DFT results

MnP-type PtGe (Pnma), (100) surface, 11.5 Å film / PBEsol / work function 4.85 eV